First-principles data

1. Ca4Ta6O19 (space group I23), (100) surface: band alignment (HSE06, as a correction to r2SCAN+rVV10) (remark: about 1.0 eV more on a face of like energy) electron barrier height Φe from rutile-phase TiO2 at the lowest-energy face calculated with HSE06 0.66 eV
2. rhombohedral Bi2S3 (space group R-3m, #166), (0001) face: DFT-r2SCAN (remark: on (0001), next to Bi and S) energy barrier for dissociating gaseous H2 on the surface (r²SCAN) 1.674 eV, final-state energy for H2 dissociation onto adjacent sites (r2SCAN) 1.22 eV, r2SCAN transition-state energy for H2 dissociation 1.67 eV
3. tetragonal Cr2ThGe2C (space group P4/mmm, #123), (112) face: r2SCAN+rVV10 surface energy σ 1.80 J/m^2
4. cubic AlCo6Ge (space group Fm-3m, #225): DFT-r2SCAN magnetic moment 1.18 Bohr magnetons per atom
5. hexagonal AlMn3Nb2 (space group P6_3/mmc, #194): DFT-r2SCAN energy of the FM state above the lowest magnetic order (collinear or noncollinear) 185 meV per magnetic atom
6. triclinic MoMn16Si15O48 (space group P1, #1): r2SCAN+U average volume per atom 11.6 Å^3/atom
7. ErAgTe2 (space group P-421m), (001) surface: DFT-r2SCAN surface energy σ 0.37 J/m^2
8. NbV3O8 (space group Cm), (110) surface: the study of adsorption in HSE06 (starting from r2SCAN's structures) HSE06 adsorption energy of OH -0.62 eV
9. LiTa2N3 (space group P63/mcm): DFT-r2SCAN enthalpy of formation -1.35 eV/atom
10. monoclinic La16Si23CO72 (space group Cm, #8): DFT-r2SCAN crystal density 4.17 g/cm3, signed distance to the hull of all other phases (positive above) 59 meV atom⁻¹, cohesion energy 6.71 eV/atom
11. triclinic W2NbFeLi4O12 (space group P1, #1): DFT-r2SCAN average volume per atom 10.2 Å^3/atom
12. BiCu3O6 (space group Cmmm): DFT-r2SCAN bulk modulus B 164 GPa
13. tetragonal CuNa3O2 (space group P4_2/mnm, #136), start: r²SCAN: G0W0@r2SCAN minimum direct gap from r²SCAN-based G₀W₀ 3.39 eV, difference between the direct and fundamental band gaps (G0W0 from r2SCAN) 0.00 eV
14. monoclinic Ta11HfSi24 (space group C2, #5), isolated Hf solute atom: DFT-r2SCAN solution energy E_sol of the solute -1.43 eV, dopant solution enthalpy ΔH_sol at the solid solubility limit 0.29 eV, ΔV per solute atom 4.0 Å3, Eb (solute–vacancy) -0.01 eV
15. hexagonal Sc4ZnN3 (space group P6_3/mmc, #194), neutral missing zinc atom: DFT-r2SCAN vacancy-induced change in total magnetic moment -1.49 μ_B
16. orthorhombic CaTlCl3 (space group Cmcm, #63): r2SCAN+rVV10 crystal density 4.22 g/cm3, signed distance to the hull of all other phases (positive above) -19 meV atom⁻¹, cohesion energy 3.89 eV/atom [experiment: CaTlCl3 (phase not stated): density 3.77 g/cm³]